Calculated properties

## ruthenium monoaluminide in Pm-3m, no. 221, freestanding 0.78 nm (111) film, 9 atomic layers, Al-terminated on both sides, T = 300 K, transport along [10-1]
RPBE on rescaled r2SCAN geometries results
remark: not checked against measurements
ballistic-limit G/W: 5.12 G₀/nm
area-specific ballistic conductance G_bal/A: 0.505 ×10¹⁵ S/m²
area-normalized ballistic conductance relative to bulk: 0.381
bulk-normalized conductivity (CRTA, same τ as bulk): 0.195

## Cu interstitial in hydrogenated amorphous silicon carbonitride (a-SiCN:H, 21 at.% H), charge +1 e, most stable site in each amorphous cell, cell-averaged
r²SCAN results
remark: the glass is a bond-switching model; the guest binds to a flaw of the glass in some cells
Cu Bader charge: 0.60 e
total magnetisation: 0 μ_B

## O_i defect in amorphous In-Ga-Zn oxide, cation ratio In:Ga:Zn = 5:1:3, at a site where it rests at charge 0 as a peroxide ion, with O bonded to Zn at 2.02 Å, Zn at 2.03 Å, In at 2.40 Å, and O bonded to In at 2.13 Å, In at 2.14 Å
HSE results
remark: a learned potential made the glass; not checked against measurements, and a related check on crystals missed; a single hole may be bound too weakly; one site in one model; includes a lasting rearrangement of the glass
(-/0) charge transition level below the CBM: 0.31 eV
(2-/-) charge transition level below the CBM: 1.13 eV
(-/0) charge transition level above the VBM: 1.74 eV
(2-/-) charge transition level above the VBM: 0.92 eV

## aqueous conversion of [Cu(C2H7NO)(H2O)2]⁺ (T-shaped, singlet, ligand bound by 1 amine N, protonated at alcohol O) to [Cu(C2H7NO)(H2O)3]⁺ (seesaw, singlet, ligand bound by 1 amine N, protonated at alcohol O), balanced by liquid water; ligand, in any protonation state: ethanolamine
PBE0-D3(BJ)/SMD//B3LYP-D4 with no outer waters results
remark: not checked against measurements
change in standard Gibbs free energy at 25 °C: 13.1 kJ mol⁻¹

## gas-phase reaction ZrCl3(NEt2) → ZrHCl3 + EtN=CHMe
CCSD(T)//PBE0-D3(BJ) results
remark: not checked against measurements; the saddle lies below the separated products
Δ‡H at 298 K (one step): 170.3 kJ mol⁻¹

## Σ43 (335)[1-10] symmetric tilt grain boundary in bcc Mo
GGA-PBEsol results
remark: the same calculation in r2SCAN missed its lab check
grain boundary formation energy: 1.587 J/m²

## the reaction SiO* → O* + Si* on Ru(10-15)
optB88-vdW//rev-vdW-DF2 results
remark: not checked against measurements
ΔrE for separately adsorbed species: -0.18 eV

## O/Mo₅Si₃(110) adlayer system with atomic O on the Si termination, periodic surface cell of 1.01 square nanometres
harmonic free energies on RPBE//rev-vdW-DF2 results
remark: not checked against measurements; rough, and ignores reactions; a lower bound, as no denser layer was counted
equilibrium areal density of the adsorbate at 200 °C and an O₂ pressure of 10 Pa: 23.9 per nm²
equilibrium areal density of the adsorbate at 300 °C and an O₂ pressure of 10 Pa: 23.9 per nm²
equilibrium areal density of the adsorbate at 400 °C and an O₂ pressure of 10 Pa: 23.9 per nm²

## amorphous InGaZnO₄ cooled from the melt at 270 K/ps, O atom (bonded to 2 In, 1 Ga and 1 Zn; 3.56 Å from the defect) at an O vacancy (charge 0; the missing O was bonded to 1 In and 2 Ga; nearest metals Ga at 1.4 Å, Ga at 1.5 Å, In at 2.3 Å, In at 3.3 Å and In at 3.7 Å)
r²SCAN results
remark: such values missed their lab check; a learned potential made the glass; includes a lasting rearrangement of the glass
¹⁷O C_Q: 2.86 MHz
asymmetry parameter η of the electric field gradient tensor: 0.43

## SiH3(NMe2) adsorbed on bare CoSi2(111), ending in a Si-Co-Si trilayer, molecular adsorption, coverage 0.91 nm⁻²
r2SCAN+rVV10 results
remark: at best metastable, as a reacted form is lower in r2SCAN+rVV10
q_ads (Bader, net): -0.06 e
adsorption-induced work function change: -1.27 eV

## Si (Fd-3m) with Sn on 1.85% of the Si sites (9.2×10²⁰ cm⁻³), periodic array of neutral dopants, at the undoped r2SCAN lattice, no spin-orbit coupling
HSE06 on r2SCAN geometries results
remark: not checked against measurements
cell volume times rms matrix element of the dopant potential between conduction states separated by 1.09 Å⁻¹ and lying 0.14 eV from the band edge: 6 eV Å³

## gas-phase dissociative ionization e⁻ + GaMe2(hfac) → GaMe2⁺ + hfac + 2 e⁻, hfac: hexafluoroacetylacetonato
r2SCAN-D4//ωB97X-D3(BJ) results
remark: not checked against measurements
thermodynamic threshold (T = 0 K): 10.85 eV

## amorphous indium gallium zinc oxide with an atomic ratio of In:Ga:Zn = 4:2:3, O atom (bonded to 3 In; 3.92 Å from the defect) at an O vacancy holding one H (charge +1; as H on metal; the missing O was bonded to 3 In; nearest metals In at 2.0 Å, In at 2.2 Å, In at 2.2 Å, Ga at 3.0 Å and Zn at 3.1 Å)
r²SCAN results
remark: not checked against measurements; a learned potential made the glass; without the cell's charged background, about 0.2 eV higher per unit of positive charge; with the core hole its sign may differ
initial-state O 1s core-level binding energy shift relative to the O average in the defect-free film: -0.20 eV
O 1s binding energy shift in the initial-state approximation, relative to the same atom without the defect: 0.05 eV

## single gas-phase pair of neutral F and Re atoms, lowest potential curve found, separated-atom asymptote set to zero
scalar-relativistic MP2 results
remark: not checked against measurements; lacks spin-orbit coupling, which matters here
pair interaction energy at an interatomic distance of 1.4 Å: 2.871 eV
pair interaction energy at an interatomic distance of 1.5 Å: -0.811 eV
pair interaction energy at an interatomic distance of 1.6 Å: -2.800 eV

## gas-phase ion-pair formation e⁻ + Zr(NCO)(OMe)3 → Zr(OMe)3⁺ + NCO⁻ + e⁻
ωB97M-V//ωB97X-D3(BJ) results
remark: not checked against measurements
thermodynamic threshold (T = 0 K): 7.62 eV

## substrate-free HfO₂ film 3 cation layers thick, cut parallel to the (100) plane of the monoclinic P21/c crystal, clean surface
one-shot HSE06 on r2SCAN+rVV10 orbitals and geometries results
remark: not checked against measurements; it may have no barrier to the lower form; only metastable
surface energy per unit area (mean of both faces): 2.2 J/m²
energy with respect to the bulk monoclinic (P21/c) phase: 1228.4 meV per cation